DFT results

[r²SCAN] PdPt₂NiGe₂ (palladium platinum nickel germanide) in P3m1: density of states within about 0.2 eV of the Fermi level = 0.360 states/eV per atom
[HISS+SOC] InPd₄Sb₃ (indium palladium antimonide), (010) slab, about 11 Å thick (on the ordered crystal's own axes), with Bi for the outermost Sb (remark: doubtful): density of states within about 0.2 eV of the Fermi level = 0.406 states/eV per atom
[PBEsol] LaPd₂Sb₂ (lanthanum palladium antimonide) in P4/nmm, (1 0 0) facet, 4.6 Å film: density of states within about 0.2 eV of the Fermi level = 0.558 states/eV per atom
[HSE06] MoRuGe (molybdenum ruthenium germanide), (112̄0) slab, about 8 Å thick (on the ordered crystal's own axes), with Pd for the outermost Ru: density of states within about 0.2 eV of the Fermi level = 0.546 states/eV per atom
[r²SCAN] intermetallic SrIn₈ (1 0 0) in I4/mmm, 4.9 Å film (remark: doubtful): density of states within about 0.2 eV of the Fermi level = 0.815 states/eV per atom
[r²SCAN] TaSn₃S₆Se₂ in Pm, 2D slab, 2 layers: density of states within about 0.2 eV of the Fermi level = 0.144 states/eV per atom
[r²SCAN+SOC] Sc₅GeSe₅ (1 0 0) in C2/m, 17.1 Å film: density of states within about 0.2 eV of the Fermi level = 0.346 states/eV per atom
[LDA] intermetallic AgSnBi in I4mm: density of states within about 0.2 eV of the Fermi level = 0.469 states/eV per atom
[rev-vdW-DF2] intermetallic ZrPd₂Zn₂ in P4/mbm (remark: doubtful): density of states within about 0.2 eV of the Fermi level = 0.644 states/eV per atom
[PBEsol] Pd8AuIn2 in Immm, (010) surface, 10.6 Å film: density of states within about 0.2 eV of the Fermi level = 0.813 states/eV per atom
[LDA] ScRh6Ga5 in Cmmm, (010) surface, 19.2 Å film: density of states within about 0.2 eV of the Fermi level = 0.345 states/eV per atom
[rev-vdW-DF2] TaV2N in C2/m: density of states within about 0.2 eV of the Fermi level = 0.605 states/eV per atom, mean Fermi velocity = 3.106 10⁵ m/s
[r²SCAN] BaZrP2 in R-3m: density of states within about 0.2 eV of the Fermi level = 0.133 states/eV per atom
[HSE06] AgFeO2, (001) film, about 10 Å thick (on the ordered crystal's own axes), with Cu for the outermost Ag: density of states within about 0.2 eV of the Fermi level = 0.056 states/eV per atom, spin polarisation near the Fermi level = 96.39 %, largest spin moment on one atom = 3.974 μB
[PBEsol] ordered Ge₂.₅Si₁.₅C in Imm2: density of states within about 0.2 eV of the Fermi level = 0.114 states/eV per atom, shear modulus (Hill average) = 62.89 GPa, Young's modulus (Hill average) = 157.0 GPa, Poisson's ratio (Hill average) = 0.248, Vickers hardness (empirical estimate) = 9.497 GPa, longitudinal speed of sound in a polycrystal = 6.372 km/s
[GAM] Ni3C in P6322, (11-20) surface, 11.3 Å film: density of states within about 0.2 eV of the Fermi level = 0.661 states/eV per atom